At the LAK on r²SCAN geometries level, a Zn atom (bonded to 4 O at 1.91 to 2.18 Å) in InGaZnO$_4$ (amorphous, low density, 5.24 g/cm³) (defect-free, melt-quenched sample 3) (remark: such values missed their lab check; a learned potential made the glass) shows a quadrupole coupling C_Q of ⁶⁷Zn of 27.6 MHz.